r²SCAN run on YZrCu2 (space group P4/mmm) finished: bulk modulus B = 94 GPa